Simulation summary

gas-phase protolysis MoCp2Cl2 + HCOOH → Mo(HCOO)Cp2Cl + HCl by ωB97M-V//ωB97X-D3(BJ) (remark: this method missed its lab check on activation energies; spin-contaminated) → activation enthalpy at 298 K (from separated reactants, singlet path) 77.3 kJ/mol
the gas-phase insertion Pt(CH3)2(CO)2 + SiCl2 → Pt(SiCl2CH3)(CH3)(CO)2 by ωB97M-V//ωB97X-D3(BJ) (remark: this method missed its lab check on activation energies) → activation enthalpy at 298 K (from separated reactants, singlet path) -6.3 kJ/mol
gas-phase addition Mo((CH3)3CN)2(N(CH3)2)2 + HCl → Mo((CH3)3CNH)((CH3)3CN)(N(CH3)2)2Cl by r2SCAN-D4//ωB97X-D3(BJ) (remark: not checked against measurements) → activation enthalpy at 298 K (from separated reactants, singlet path) -51.9 kJ/mol
the gas-phase ligand exchange WOF4 + GeH4 → WH(O)F3 + GeH3F by PBE0-D3(BJ)//ωB97X-D3(BJ) (remark: not checked against measurements) → activation enthalpy at 298 K (from separated reactants, singlet path) 105.0 kJ/mol
gas-phase silylation Ni(tmeda)Cl2 + SiHCl3 → Ni(SiCl3)(tmeda)Cl + HCl, tmeda: tetramethylethylenediamine by PBE0-D3(BJ)//ωB97X-D3(BJ) (ωB97X-V for some structures) (remark: not checked against measurements) → activation enthalpy at 298 K (from separated reactants, triplet path) 103.7 kJ/mol
metathesis reaction GeCl3CH2CH3 + Zn(C2H5)2 → GeCl2(CH2CH3)2 + Zn(C2H5)Cl in the gas phase by ωB97M-V//ωB97X-D3(BJ) (remark: not checked against measurements) → activation enthalpy at 298 K (from separated reactants, singlet path) 65.3 kJ/mol
the gas-phase protolysis Nb(CH3)3Cl2 + HI → Nb(CH3)2Cl2I + CH4 by CCSD(T)//ωB97X-D3(BJ) (remark: the same calculation in ωB97M-V missed its lab check on activation energies; its basis overbinds saddles with such heavy atoms, so the barrier is probably too low) → activation enthalpy at 298 K (from separated reactants, singlet path) 27.1 kJ/mol
the gas-phase ligand exchange WBr5 + SiH2Cl2 → WHBr4 + SiHBrCl2 by r2SCAN-D4//ωB97X-D3(BJ) (remark: not checked against measurements; strong spin-orbit coupling is left out) → activation enthalpy at 298 K (from separated reactants, doublet path) 52.4 kJ/mol
vapor-phase conversion of RuF5 to Ru((CH3)3CNH)F4 by protonolysis with (CH3)3CNH2 (byproduct HF) by ωB97M-V//ωB97X-D3(BJ) (remark: this method missed its lab check on activation energies; spin-contaminated) → activation enthalpy at 298 K (from separated reactants, doublet path) -40.0 kJ/mol
gas-phase proton-transfer reaction W(NH2)3Cl2 + NH3 → W(NH2)4Cl + HCl by PW6B95-D3(BJ)//ωB97X-D3(BJ) (remark: the same calculation in ωB97M-V missed its lab check on activation energies; the saddle lies below the separated products; strong spin-orbit coupling is left out) → activation enthalpy at 298 K (from separated reactants, doublet path) 31.7 kJ/mol
gas-phase abstraction Ru(acac)2(CO)2 + CH3 → Ru(CH3C(O)CHC(CH2)O)(acac)(CO)2 + CH4, acac: acetylacetonate by ωB97M-V//ωB97X-D3(BJ) (remark: this method missed its lab check on activation energies) → activation enthalpy at 298 K (from separated reactants, doublet path) 37.2 kJ/mol
gas-phase proton-transfer reaction RhCl3 + PH3 → Rh(PH2)Cl2 + HCl by PBE0-D3(BJ)//ωB97X-D3(BJ) (remark: the same calculation in ωB97M-V missed its lab check on activation energies; a ground state's spin is unsure) → activation enthalpy at 298 K (from separated reactants, triplet path) -85.0 kJ/mol
gas-phase proton-transfer reaction BCl3 + CH3SH → BCl2SCH3 + HCl by PBE0-D3(BJ)//ωB97X-D3(BJ) (remark: the same calculation in ωB97M-V missed its lab check on activation energies) → activation enthalpy at 298 K (from separated reactants, singlet path) 44.2 kJ/mol
gas-phase proton-transfer reaction TaI5 + PH3 → Ta(PH2)I4 + HI by PW6B95-D3(BJ)//ωB97X-D3(BJ) (remark: the same calculation in ωB97M-V missed its lab check on activation energies; the saddle lies below the separated products) → activation enthalpy at 298 K (from separated reactants, singlet path) 56.7 kJ/mol
gas-phase proton-transfer reaction SiHI(CH3)2 + HI → SiHI2CH3 + CH4 by PW6B95-D3(BJ)//ωB97X-D3(BJ) (remark: the same calculation in ωB97M-V missed its lab check on activation energies) → activation enthalpy at 298 K (from separated reactants, singlet path) 144.5 kJ/mol
gas-phase abstraction Ru(Me-amd)2(CO)2 + CH3 → Ru(CH3NC(CH2)NCH3)(Me-amd)(CO)2 + CH4, Me-amd: N,N'-dimethylacetamidinate by PW6B95-D3(BJ)//ωB97X-D3(BJ) (remark: the same calculation in ωB97M-V missed its lab check on activation energies) → activation enthalpy at 298 K (from separated reactants, doublet path) 31.7 kJ/mol
gas-phase protolysis YCp3 + N2H4 → Y(NH2NH)Cp2 + CpH by PW6B95-D3(BJ)//ωB97X-D3(BJ) (remark: the same calculation in ωB97M-V missed its lab check on activation energies; the saddle lies below the separated products) → activation enthalpy at 298 K (from separated reactants, singlet path) 52.1 kJ/mol
metathesis reaction AlHCl2 + SiH4 → AlH2Cl + SiH3Cl in the gas phase by ωB97M-V//ωB97X-D3(BJ) (remark: not checked against measurements) → activation enthalpy at 298 K (from separated reactants, singlet path) 76.4 kJ/mol
vapor-phase conversion of HfCl4 to Hf(N(CH3)2)Cl3 by protonolysis with HN(CH3)2 (byproduct HCl) by PW6B95-D3(BJ)//ωB97X-D3(BJ) (remark: the same calculation in ωB97M-V missed its lab check on activation energies; the saddle lies below the separated products) → activation enthalpy at 298 K (from separated reactants, singlet path) 57.0 kJ/mol
the gas-phase protolysis MoOF4 + (CH3)2NNH2 → MoO(CH3N(CH3)NH)F3 + HF by PBE0-D3(BJ)//ωB97X-D3(BJ) (remark: the same calculation in ωB97M-V missed its lab check on activation energies) → activation enthalpy at 298 K (from separated reactants, singlet path) -31.2 kJ/mol
the gas-phase ligand exchange VOCl3 + SiH2Cl2 → VH(O)Cl2 + SiHCl3 by ωB97M-V//ωB97X-D3(BJ) (remark: not checked against measurements) → activation enthalpy at 298 K (from separated reactants, singlet path) 96.7 kJ/mol
gas-phase reaction (C5H5)Rh(CH2CHCHCH2) + CH3SH → Rh(CH2CHCHCH2)(CH3S) + cyclopentadiene by r2SCAN-D4//ωB97X-D3(BJ) (remark: the same calculation in ωB97M-V missed its lab check on activation energies; the saddle lies below the separated products; part of the path wasn't followed, so the barrier may be higher) → activation enthalpy at 298 K (from separated reactants, singlet path) 61.8 kJ/mol
gas-phase oxidative addition Ir(EtCp)(CO) + SiH4 → IrH(EtCp)(SiH3)(CO) by PBE0-D3(BJ)//ωB97X-D3(BJ) (remark: the same calculation in ωB97M-V missed its lab check on activation energies; strong spin-orbit coupling is left out) → activation enthalpy at 298 K (from separated reactants, triplet path) -2.4 kJ/mol
gas-phase proton-transfer reaction GeCl4 + CH3C(O)OH → GeCl3OC(CH3)(O) + HCl by r2SCAN-D4//ωB97X-D3(BJ) (remark: the same calculation in ωB97M-V missed its lab check on activation energies) → activation enthalpy at 298 K (from separated reactants, singlet path) 44.2 kJ/mol